First-principles data

r2SCAN+rVV10 on rev-vdW-DF2 geometries run on pristine anatase TiO2(101), ordered monolayer of the carboxylic acid C12H24O3 (R-COOH → RCOO* + H*, R = 11-hydroxyundecyl, H* on a surface anion), Γ = 3.45 molecules nm⁻², 2/cell (remark: not checked against measurements) finished: energy change per molecule on reaction of the gas with the uncoated surface (negative if energy is released) = -2.31 eV